Calculated properties

crystal & symmetry & system & method & total magnetic moment per atom [μ_B/atom] \\
\hline
LiFeI$_4$ & P2/m, monoclinic & magnetic moments reversed on every other (010) plane & optB88-vdW+SOC & 0.00 \\